Calculated properties

amorphous Al3O3N, reaction Al-O + NH3 → Al-NH2 + H-O of one molecule with one Al-O bond, at one 1.86 Å bond picked as typical, with the attacked Al bonded to 5 O and 1 N, and the leaving O to 3 Al at angles of 129° and 140° to the bond, with the molecule beside it, before it reacts / r2SCAN+rVV10 (remark: a learned potential made the glass; other bonds change too) / distance from the attacked Al to the leaving O: 1.90 Å / distance from the attacked Al to the molecule's N: 1.97 Å / distance from the molecule's N to the transferred H: 1.02 Å / distance from the leaving O to the transferred H: 2.68 Å
Zr2Al2O7 (amorphous), reaction Al-O + H2 → Al-H + H-O of one molecule with one Al-O bond, one Al–O site (1.81 Å) chosen for a low transition state, Al attacked and bonded to 5 O, O leaving and bonded to 1 Al and 2 Zr at 101° and 125° to the bond, measured in the product / r2SCAN+rVV10 (remark: a learned potential made the glass; other bonds change too; the attacked bond doesn't fully break) / distance from the attacked Al to the leaving O: 1.92 Å / distance from the attacked Al to the molecule's attacking H: 1.90 Å / distance from the molecule's attacking H to the transferred H: 2.00 Å / distance from the leaving O to the transferred H: 0.98 Å